Simulation summary

## reaction CuCl(C₂H₄)(g) + e⁻ → Cu(C₂H₄)⁺(g) + Cl(g) + 2e⁻
r²SCAN-D4//ωB97X-D3(BJ) results
remark: not checked against measurements
0 K thermochemical threshold energy: 11.43 eV

## gas-phase reaction Rh2Cl2(CO)4 → Rh2Cl2(CO)3 + CO
PBE0-D3(BJ) results
remark: not checked against measurements
ΔH_rxn at 298 K: 218.6 kJ mol⁻¹
ΔrS at 298 K, 1 bar: 166 J/(mol K)

## wurtzite ZnO (P6₃mc, No. 186), Si at the Zn position, with the pure elements as reservoirs
rev-vdW-DF2 with HSE06 band edges results
remark: not checked against measurements
formation energy with the Fermi level at midgap: -4.33 eV
most stable charge state with the Fermi level at midgap: 2 e

## monoclinic HfO2 (P21/c), interstitial N next to interstitial N, charge 0, atom: N with 1 N at 1.14 Å and 5 Hf at 2.33 to 2.91 Å, part of the defect
r²SCAN ΔSCF results
remark: such values missed their lab check
N 1s BE shift referenced to the nitrogen-on-oxygen defect with charge -1: 5.55 eV
N 1s initial-state CLS vs. N_O (q = -1): 5.26 eV
core-hole screening contribution to the N 1s binding-energy shift with respect to substitutional N_O with charge -1: 0.29 eV

## the transition state of the gas-phase protolysis RhCl3 + N2H4 → Rh(NH2NH)Cl2 + HCl, singlet path
ωB97X-D3(BJ) results
length of the developing hydrogen–chlorine bond: 1.46 Å
Mayer bond order of the forming H-Cl bond: 0.66

## InGaZnO₄ (amorphous), O atom (of a hydroxyl; neighbours Zn at 2.07 Å (which has 5 O), Zn at 2.09 Å (5 O), In at 2.26 Å (7 O); H at 0.988 Å; 0.99 Å from the defect) at interstitial H (charge +1; as a hydroxyl; nearest metals Zn at 2.2 Å, Zn at 2.4 Å, Zn at 2.7 Å, In at 2.7 Å and In at 2.9 Å)
HSE06 on r²SCAN geometries results
remark: such values missed their lab check; a learned potential made the glass
¹⁷O QCC (C_Q): -5.11 MHz
EFG tensor asymmetry: 0.35

## one Rh atom on free-standing pristine graphene, at 4% biaxial tension
r²SCAN+rVV10 results
remark: not checked against measurements
activation energy for penetration of the sheet from the site where it lands: 6.55 eV

## reaction Ru(cyclo[C(CHCH3)CHCHCHCH])(EtCp)* → Ru(EtCp)* + cyclo[C(CHCH3)CHCHCHCH]* on Ru(10-11)
rev-vdW-DF2 results
remark: this method puts whole depositions too far uphill
reaction energy relative to isolated adsorbed species, without coadsorbate interactions: -0.68 eV

## GeF₂ + H channel of gas-phase GeHF₂ dissociation
r²SCAN-D4//ωB97X-D3(BJ) results
remark: not checked against measurements
BDE at 0 K: 1.15 eV

## Co (Fm3̄m, No. 225), freestanding 1.4-nm-thick (111)-oriented thin film, 7 atomic layers
r²SCAN on rescaled PBEsol geometries results
remark: not checked against measurements
E − E_bulk per atom at 0 K: 0.227 eV per atom
effective surface energy γ_eff at 0 K (excess energy per nominal area): 2.38 J/m²

## alpha-Al₂O₃, Si–O complex (Si(Al)–Oᵢ), in its lowest form at each charge
HSE06 hybrid DFT results
remark: not checked against measurements
ε(+1/-1) − E_VBM at ΔV/V = -1.5% (hydrostatic): 3.898 eV
ε(+1/-1) − E_VBM at ΔV/V = +1.5% (hydrostatic): 3.905 eV
defect level E(+1/-1) − Ev, (001) biaxial strain of -2%: 3.864 eV
defect level E(+1/-1) − Ev, (001) biaxial strain of +2%: 3.711 eV
ε(+1/-1) − E_VBM for the lowest-energy orientation under [100] uniaxial stress at -1% strain: 3.914 eV
ε(+1/-1) − E_VBM for the lowest-energy orientation under [100] uniaxial stress at +1% strain: 3.897 eV

## AlCl* + H* → Al* + HCl* on the W(110) surface
r²SCAN+rVV10//rev-vdW-DF2 results
remark: the same calculation in rev-vdW-DF2 missed its lab check
activation barrier with respect to the separately adsorbed reactants: 2.54 eV

## Hf₀.₅Zr₀.₅O₂:Bi (12.5 cat%) in the monoclinic P21/c phase with compensating V_O on 3.12% of sites, stress-free, one quasi-random Hf14Zr14Bi4O62 cell
r²SCAN+rVV10 results
remark: not checked against measurements
orientationally averaged ε∞: 4.86

## SnO₂:W (P42/mnm, 2.08% of Sn sites, [W] = 5.7×10²⁰ cm⁻³), periodic array of neutral dopants, at the undoped r2SCAN lattice, no spin-orbit coupling
TASK on r²SCAN geometries results
remark: the same calculation in HSE06 missed its lab check; dopant states pin the Fermi level, so the carrier count is an estimate
calculated change in the gap between the host-like VBM and CBM on doping: 0.050 eV

## transition state of the gas-phase ligand exchange MoO2Cl2 + SiH3N(CH3)2 → MoO2(N(CH3)2)Cl + SiH3Cl, singlet path
ωB97X-D3(BJ) results
abs(ν_imag): 72 cm⁻¹
net Hirshfeld charge on the first reactant moiety: -0.04 e

## surface reaction SiH₃N(C(CH₃)(NCH₃))(CH₃)(ads) → Me-amd(ads) + SiH₃(ads) on RhSi(011) (MnP structure, Si termination, b < a < c), Me-amd: N,N'-dimethylacetamidinate
harmonic transition-state theory on RPBE//rev-vdW-DF2 results
remark: a lower path, on which other bonds change too, may exist; it probably has a faster way to split; only an estimate, as no saddle converged
base-10 logarithm of the forward reaction rate constant in s⁻¹ at 200 °C: 7.6
base-10 logarithm of the forward reaction rate constant in s⁻¹ at 300 °C: 8.5
base-10 logarithm of the forward reaction rate constant in s⁻¹ at 400 °C: 9.1
common logarithm of the rate constant of the back reaction in s⁻¹ per site, at 300 °C and unit coverages: -2.7
log10 of the probability of reaction per surface impingement from the gas at 300 °C: -9.9

## α-cristobalite SiO₂ (101) with silanol number αOH = 4.9 nm⁻² (single silanols), I atom (in HHfI2S; bonded to Hf; one of 2 alike) of the adsorbed product of the step O-HfI3* + H2S → O-HfI2(SH)* + HI (earlier: HfI4 binds at O-H and loses I as HI), coverage 0.61 per nm²
r²SCAN on r²SCAN+rVV10 geometries results
remark: the product may have lower forms
ground-state q_Bader(I): -0.50 e
net Bader charge of the core-ionized iodine atom, core-hole charge included: 0.16 e
Bader electron gain ΔN of the adsorbate in response to core ionization (overestimates the transferred charge): 0.14
peak-to-peak variation of the initial-state iodine 3d5/2 shift among like atoms: 0.31 eV

## gas-phase dissociative ionization e⁻ + SbH2(tBu) → SbH2 + tBu⁺ + 2 e⁻
CCSD(T)//ωB97X-D3(BJ) results
remark: not checked against measurements
0 K thermochemical threshold energy: 8.89 eV

## clean hexagonal La₂O₃(0001), O atom (in ClMoO2; bonded to Mo, and to La of the surface; one of 2 alike) of the adsorbed product of the step MoO2Cl2 → MoO2Cl* + Cl*, coverage 0.83 per nm²
r²SCAN+rVV10 results
remark: the product may have lower forms
interatomic distance between bonded O and Mo atoms: 1.76 Å
adsorbate–surface O–La bond length: 2.43 Å
height h above the top non-H atom of the adsorbate-free slab: 1.9 Å

## Ta (P4₂/mnm, No. 136), substitutional Si, the lowest of the inequivalent sites
r2SCAN meta-GGA results
net Bader charge of silicon: -1.22 e
atomic magnetic moment of silicon: 0.0 Bohr magnetons
defect relaxation volume: -7.5 Å³
minimum Si-Ta distance: 2.72 Å

## BCl₃ adsorbate on Cu(111)
RPBE//rev-vdW-DF2 results
remark: the same calculation in rev-vdW-DF2 missed its lab check
binding energy to the surface (negative if bound): 0.73 eV
E_f [HCl(g)/BH₃(g)/H₂(g) reference]: -1.41 eV

## the gas-phase reaction MoCl4(thf)2 + SiH4 → MoHCl3(thf)2 + SiH3Cl, thf: tetrahydrofuran
transition-state theory on r²SCAN-D4//PBE0-D3(BJ) results
remark: not checked against measurements; oxidative addition wasn't searched
log10 of the effective first-order rate constant in s⁻¹ for 100 Pa of coreactant at 200 °C: -6.6
log10 of the effective first-order rate constant in s⁻¹ for 100 Pa of coreactant at 300 °C: -5.0
log10 of the effective first-order rate constant in s⁻¹ for 100 Pa of coreactant at 400 °C: -3.9

## gas-phase dissociative ionization e⁻ + AsH2(NMe2) → AsH(NMe2) + H⁺ + 2 e⁻
r²SCAN-D4//ωB97X-D3(BJ) results
remark: not checked against measurements
0 K thermochemical threshold energy: 16.34 eV

## clean Si(001)-2×1, calculated in a cell of four dimers, reaction Ge2H6(g) → GeH3* + GeH3* (dissociative adsorption; the two halves go to facing atoms of two dimer rows) at whichever two nearby dimer atoms give the lowest path (bare Si and bare Si), 1.18 nm² cell
transition-state theory on rev-vdW-DF2//r²SCAN+rVV10 results
remark: r2SCAN+rVV10 missed its lab check on barriers; a spin crossing wasn't calculated; a state with two lone dangling bonds may have a lower, spin-polarized form
log10(k/s⁻¹) from the adsorbed state at 800 °C: 9.9
log10(k/s⁻¹) from the adsorbed state at 1000 °C: 10.4

## Y-doped wurtzite AlN with Y on 33.3% of cation sites, (0001) film at +3% biaxial strain, one quasi-random Al32Y16N48 cell, single domain
DFT (PBEsol) results
remark: not checked against measurements
elastic stiffness constant C11: 223 GPa
elastic stiffness constant C12: 111 GPa
elastic stiffness constant C13: 111 GPa
elastic stiffness constant C33: 179 GPa
elastic stiffness constant C44: 90 GPa

## PtAl (P2₁3, No. 198), freestanding 0.49-nm-thick (100)-oriented thin film, 4 atomic layers, both faces Al/Pt-terminated and cut 0.92 Å above the next Al/Pt layer, 300 K, current along the less conductive in-plane <100> axis
RPBE on rescaled r²SCAN geometries results
remark: not checked against measurements
ballistic conductance per unit width: 4.25 G₀/nm
G_ballistic/A: 0.666 ×10¹⁵ S/m²
ballistic conductance per unit area relative to bulk: 2.87
bulk-normalized conductivity (CRTA, same τ as bulk): 3.72

## m-Hf₀.₅Zr₀.₅O₂ (010) slab in vacuum (P21/c, 6 cation layers), Hf and Zr in alternate planes, with 1 H2O taken up on each face per 27 Å² cell
one-shot HSE06 on r²SCAN+rVV10 orbitals and geometries results
remark: not checked against measurements
energy with respect to the bulk monoclinic (P21/c) phase and isolated H₂O at 0 K: 177.4 meV per cation

## hexagonal BN, Cu at the B position
HSE06 hybrid DFT results
remark: this method missed its lab check on levels
zero-phonon transition energy for hole capture by the q = -1 defect: 2.81 eV
Franck–Condon shift for hole capture at charge -1: 0.40 eV
mean phonon energy of the q → q + 1 hole-capture transition with q = -1: 131 meV
classical barrier for nonradiative hole capture in charge state -1: 3.62 eV
Eem (radiative h⁺ capture, initial charge -1): 2.41 eV
emission linewidth at 300 K for hole capture by the -1 charge state: 0.54 eV

## 2H-WSe2 (P63/mmc), Ir on W's site
r²SCAN+rVV10 results
remark: this charge state isn't settled
Bader charge of the Ir atom in charge state +2: 0.06 e
Bader charge of the Ir atom in charge state -2: -0.02 e

## Ga₂O₃ (amorphous), O atom (bonded to 3 Ga; 3.10 Å from the defect) at interstitial H (charge +1; as a hydroxyl; nearest metals Ga at 2.4 Å, Ga at 2.5 Å, Ga at 2.6 Å, Ga at 2.7 Å and Ga at 3.2 Å)
r2SCAN meta-GGA results
remark: not checked against measurements; a learned potential made the glass; without the cell's charged background, about 0.2 eV higher per unit of positive charge; with the core hole its sign may differ
O 1s BE shift (initial state only) vs. mean O BE of the defect-free film: -0.37 eV
ΔEB(O 1s, initial state) with respect to the same site in the defect-free cell: 0.10 eV

## the gas-phase addition WO2Cl2 + NH3 → WO(NH2)(OH)Cl2
ωB97X-D3(BJ) results
d(H–N) of the broken bond in the product: 3.56 Å
residual H···N Mayer bond order in the product after cleavage of that bond: 0.00
W-N distance in the product (new bond): 1.92 Å
Mayer bond order (MBO) of the newly formed W–N bond in the product: 1.32
H-O distance in the product (new bond): 0.97 Å
Mayer bond order (MBO) of the newly formed H–O bond in the product: 0.94

## hydroxylated monoclinic ZrO₂(1̄11) with 4.5 bridging OH nm⁻², reaction C5H7O2* + H2O → Hacac + OH* at a full inhibitor layer of acetylacetone (enol) (bound by Hacac + OH* → C5H7O2* + H2O; 3.0 per nm²), 1.33 nm² cell
r²SCAN+rVV10 results
remark: this method missed its lab check on layers' densities and losses
activation barrier relative to the adsorbed state: 1.53 eV
apparent activation energy relative to the separated reactants: 0.65 eV
reaction energy between isolated reactants and isolated products: 0.95 eV